With HSE, we obtain for a near-interface C dangling bond (three C–Si back bonds) in SiO2/4H-SiC(11-20) after F addition (d = 0.9 Å into 4H-SiC from interface 2) (remark: one site in one model; the site was built around H, so may be tight; a lower structure may be missing; the passivant doesn't stay bonded at the defect; the defect moves or rebonds away from this site; its rebonding leaves an atom further out short of a bond; its depth differs with its charge; not checked against measurements) a binding energy relative to an isolated F atom with the Fermi level at the conduction band minimum of 4H-SiC (positive = bound) of 3.48 eV.

With r2SCAN+rVV10 on rescaled rev-vdW-DF2 geometries, we obtain for outward B diffusion at the Si-terminated h-MoSi2(10-11) surface (B_sub → B_ads at 1.4 atoms nm⁻², minimum-energy sites, subsurface site taken within the first 2.15 Å) (remark: not checked against measurements; not the effective barrier, as the route passes a lower minimum that would trap the atom) an energy of the saddle point relative to the starting site, without zero-point energy of 0.83 eV.

With transition-state theory on r2SCAN+rVV10, we obtain for the ligand transfer F* + SiCl4 → Cl* + SiFCl3, which hands Cl to a top Sc atom (originally bonded to 5 F) on ScF3(100) at its fivefold site (1.62 nm² cell) (remark: this method missed its lab check on barriers) a log10 of the rate of passing over the activation barrier in s⁻¹ per available site, gas reactant at 1 Torr, 150 °C of 4.0, a log10 of the rate of passing over the activation barrier in s⁻¹ per available site, gas reactant at 1 Torr, 250 °C of 3.3, a log10 of the rate of passing over the activation barrier in s⁻¹ per available site, gas reactant at 1 Torr, 350 °C of 2.9, a log10 k_ads→TS (s⁻¹) at 150 °C, adsorbed state as reactant of 8.1, a log10 k_ads→TS (s⁻¹) at 250 °C, adsorbed state as reactant of 8.7 and a log10 k_ads→TS (s⁻¹) at 350 °C, adsorbed state as reactant of 9.2.

Calculations on a Tc substitutional on Al (TcAl) in sapphire (Al2O3) (charge +3, spin 1/2, about C1 symmetry, nucleus: Al with 6 O at 1.81 to 2.08 Å, 3.61 Å from the atom with the most spin) with HSE (remark: the isotropic part lacks core polarization) yield an isotropic ²⁷Al HFCC of 4.78 MHz and a ²⁷Al anisotropic hyperfine constant b (A∥ = a + 2b) of 1.23 MHz.

Calculations on the band of the rock of CH3 bonded to Si (the highest in wavenumber of 4 such; 3 modes per cell) at the reacting site after the step N-H* + SiMe3(NMe2) → N-SiMe3* + HNMe2 on amorphous Si3N4 with 4.3 NH2 and 4.3 NH per nm² (1.2 nm² cell) with r2SCAN+rVV10 (remark: such values missed their lab check in r2SCAN+rVV10; one small patch, and a learned potential made the glass; the product may have lower forms) yield an intensity-weighted ⟨ν̃_harm⟩ of 856 1/cm.

With PBEsol on HSE06 geometries, we obtain for a Si substitutional on Al neighboring a Ti substitutional on Al (SiAl–TiAl) in AlN (charge 0, spin 1, about C1 symmetry, nucleus: Ti with 4 N at 2.06 to 2.18 Å, part of the defect and with the most spin) (remark: not checked against measurements) a nuclear quadrupole coupling constant CQ of ⁴⁷Ti of -10.6 MHz.

With r²SCAN, we obtain for an H atom (neighbours Ga at 1.59 Å (which has 3 O), Zn at 2.17 Å (3 O); nearest O at 2.80 and 2.81 Å) at an O vacancy holding one H (charge +1; as H on metal; the missing O was bonded to 1 Ga and 3 Zn; nearest metals Ga at 1.9 Å, Zn at 2.1 Å, Zn at 2.7 Å, Ga at 2.8 Å and Zn at 3.1 Å) in amorphous gallium zinc oxide with an atomic Ga:Zn ratio of 1:1 (remark: such values missed their lab check, which had only other elements; a learned potential made the glass) a C_Q (e²qQ/h) of ²H of 0.067 MHz and an asymmetry ηQ of the quadrupole coupling tensor of 0.13.

With LAK on r2SCAN geometries, we obtain for a Ga atom (bonded to 6 O; 3.39 Å from the defect) at an O vacancy (charge +2; the missing O was bonded to 4 In; nearest metals In at 2.5 Å, In at 2.6 Å, In at 2.7 Å, In at 2.8 Å and Ga at 2.9 Å) in amorphous In-Ga oxide (In:Ga = 3:1) (remark: such values missed their lab check; a learned potential made the glass) a ⁷¹Ga quadrupole coupling C_Q (eQV_zz/h) of 12.1 MHz.

With GGA-PBEsol, we obtain for Ag/W(110) (single adatom, 3% biaxial compression) (remark: the same calculation in r2SCAN+rVV10 missed its lab check on metal adatoms) an energy change on adsorbing an isolated atom on the surface (negative if bound) of -3.066 eV.

Calculations on H_O-doped TiO2 anatase (I41/amd) at 3.12% O-site occupancy (1.8×10^21 cm^-3) (periodically repeated neutral dopants, lattice constants fixed at the undoped r2SCAN values, no SOC) with r²SCAN (remark: not checked against measurements) yield a VBM energy of the doped crystal relative to the pristine VBM, after alignment at the host cores of -0.097 eV, a Bloch character retained by the valence band edge of 89 %, a hydrogen character of the valence band edge of 0.1 %, a conduction-band shift ΔEc relative to the undoped crystal, aligned at the host cores of 0.070 eV, a spectral weight retained by the conduction band edge of 98 % and a H character at the bottom of the conduction band of 0.0 %.

Calculations on the etch step (*Si)GeCl3 + HF(g) + H2O(g) → *SiH + GeCl3F(g) + H2O(g) (HF breaking the last Ge-Si back bond, with H2O as the proton's relay) on (111)-oriented silicon in which every top surface atom carries one H atom (1.15 nm² surface cell) with r2SCAN+rVV10 (remark: its k-points omit Γ, so the gap may be too wide) yield a highest occupied level of the slab relative to the vacuum level before reaction of -5.73 eV, a vacuum-aligned LUMO level of the starting slab of -4.30 eV and an E_HOMO − E_vac of the slab (after the step, any gaseous product desorbed) of -5.05 eV.

With HSE06 on r2SCAN geometries, we obtain for oxygen interstitial at the 90-degree C-core basal-plane Shockley partial in hexagonal SiC [#186] (4H polytype, Burgers vector 1/3⟨1-100⟩, line along ⟨11-20⟩, glide plane (0001), core structure: glide set, with the single-period reconstruction, one defect per 12.3 Å of line) (remark: the same calculation in r2SCAN missed its lab check in Si; the core shifts or is rebuilt, so it depends on the defects' spacing) a segregation energy from the bulk (charge state 0) to the dislocation core (charge state +1), Fermi level at mid-gap, sign chosen so that positive means attraction of 4.93 eV and an Eb to the dislocation (q = 0, Eb > 0 attractive) of 4.40 eV.

Calculations on vacancy-mediated Zn diffusion on the Ga sublattice in GaP (path: the lowest for long-range travel, charge -4) with GGA-PBEsol (remark: the pair may not be bound; not checked against measurements) yield an Em of 1.81 eV.

With r2SCAN on PBEsol geometries, we obtain for randomly located fluorine interstitial defects (F_i) in cubic Al3Sc [#221] (defect-to-lattice-site ratio 5.8:100) (remark: the interstitials may not be on their most stable site) a g(EF), electronic density of states per atom at the Fermi level of 0.32 states/(eV atom).

With HSE, we obtain for the Zn_Si substitutional defect near the amorphous SiO2–amorphous InGaZnO4 interface, model 2 (5.7 Å from interface 2 in a-SiO2, coordinated by 4 O) (remark: one site in one model; this method missed its lab check) a 17O isotropic hyperfine interaction at the main spin-bearing atom, charge state -1 of -53.2 MHz.

Calculations on the aqueous oxidation of the Si-Si bond of SiH2F-SiH3 (a cluster model of silicon) by H2O2 with HCl (3 further explicit waters, etchant at 1 mol/L, its parts already together, one-step oxidation) with ωB97M-V/SMD//B3LYP-D4 (remark: this method missed its lab check) yield a Gibbs free energy of association of the separated reactants into the reactant complex at 25 °C of 18.6 kJ/mol, a Gibbs energy barrier ΔG‡ from separated reactants, Si-Si and O-O rupture with 3 Si-O bonds formed and 2 H transfers, 25 °C of 93.5 kJ/mol and a free energy of the product complex with respect to the isolated reactants at 25 °C of -522.6 kJ/mol.

With LAK with a full core hole on r2SCAN geometries, we obtain for an O atom (neighbours Ga at 1.82 Å (which has 4 O), Zn at 1.95 Å (4 O), In at 2.09 Å (3 O); 2.6 Å from the defect) at an O vacancy (charge 0; the missing O was bonded to 1 In and 3 Zn; nearest metals In at 1.4 Å, Zn at 1.7 Å, Zn at 2.1 Å, Zn at 2.4 Å and Ga at 3.7 Å) in amorphous InGaZnO4 quenched at 270 K/ps (remark: such values missed their lab check; a learned potential made the glass) an O K-edge XAS onset shift vs. the same atom in the defect-free structure of 0.06 eV and a shift in the center of gravity of the O K-edge absorption relative to the same atom without the defect of 0.02 eV.

With LC-ωPBE-D3(BJ)/SMD//B3LYP-D4, we obtain for H2PO4⁻-induced splitting of TaO(OH)2-OTaO(OH)2 (Ta2O5 model cluster) at its Ta–O bond under aqueous conditions (3 extra explicit H2O, [etchant] = 1 M, incoming ligand coordinates to the metal first) (remark: this method missed its lab check; the change with temperature is unreliable; the metal has fewer neighbors than in many solids, so may react far more easily than its film; the metal may hold too few waters; ωB97M-V's barriers on metals are below measured ones; forms with a further bridge, which can be much lower, were left out) a log10 of the Eyring rate constant per bond (s⁻¹) at 80 °C and 1 M etchant of 4.1.

Calculations on the reaction Zr(CH3NCH2)* → Zr* + CH3NCH2* on Al-terminated D023-ZrAl3(110) with RPBE//rev-vdW-DF2 (remark: this method puts whole depositions too far uphill) yield a ΔEr (each adsorbed species calculated separately) of 0.80 eV.

Calculations on rock salt GaN with P on 2.08% of the anion sites (supercell of Ga48PN47, σij = 0 for all components) with r2SCAN+rVV10 (remark: not checked against measurements) yield a unit-cell dimension a of 4.233 Å.

With ωB97X-D3(BJ), we obtain for the gas-phase protolysis ZrF4 + HN(CH3)2 → Zr(N(CH3)2)F3 + HF a length of the first reactant's zirconium–fluorine bond undergoing reaction of 1.90 Å, a Mayer bond order of the reacting Zr-F bond in the first reactant of 0.92, a q_Hirshfeld(Zr) in the first reactant of 1.06 e, a length of the reacting H–N bond in the second reactant of 1.01 Å and a Mayer bond order (MBO) of the reactive H–N bond in the second reactant of 0.98.

Calculations on Bi impurity at the Σ9 (114)[1-10] symmetric tilt grain boundary in body-centered cubic Mo (solute concentration at the boundary of 1 atom/0.84 nm²) with r²SCAN (remark: only its sign was checked against measurements) yield a change in Griffith work of interfacial separation per solute atom (Rice-Wang, negative if embrittling), solute at the energetically preferred site on either fracture surface of -2.95 eV and a change in the Griffith work of interfacial separation due to the solute (most stable site on either fracture surface) of -0.56 J/m2.

With r2SCAN+rVV10, we obtain for the BF3 + bare rutile SnO2(110) system (coverage 0.78 per nm², reacted: split into BF2 (on O and Sn) and F (on Sn), 1 B-F bond opened) (remark: not checked against measurements; depends on the slab's thickness; other products may be lower) a reaction energy for chemisorption from the gas, with reaction at the surface (negative = exothermic) of -2.27 eV.

With r²SCAN, we obtain for a C substitutional on O (CO) in HfZrO4 [#7] (initially on an O site coordinated by 2 Hf + 2 Zr (mean bond 2.19 Å), after trapping an electron on an O site with 2 Hf + 2 Zr (mean bond 2.19 Å), magnetic moment 0 μB for q = +4 and 1 μB for q = +3, q = +3 in its metastable geometry) (remark: it has rearranged away from the named sites; the carrier changes its orbital on the way; the host also self-traps holes; such barriers missed their lab check, and real ones can be far lower) a ΔEb for hole capture, q = +3 (classical, from potential energy curves along the configuration coordinate) of 1.59 eV.